Within r2SCAN meta-GGA, a pair made of substitutional Si on the Ga site and substitutional Mg on the Ga site (Si_{Ga}–Mg_{Ga}) in wurtzite GaN (charge 0) (remark: such values missed their lab check, which had only other elements) is found to have an initial-state Ga 2p binding-energy shift from the perfect crystal (mean over 2 atoms 2.7 Å from the defect's centre, the lower in value of 2 sorts there) of 0.04 eV, an initial-state Ga 2p binding-energy shift from the perfect crystal (mean over 2 atoms 2.7 Å from the defect's centre, the higher in value of 2 sorts there) of 0.10 eV, an initial-state Ga 2p binding-energy shift from the perfect crystal (one atom 3.6 Å from the defect's centre) of -0.19 eV and an initial-state Ga 2p binding-energy shift from the perfect crystal (mean over 2 atoms 4.2 Å from the defect's centre) of 0.24 eV.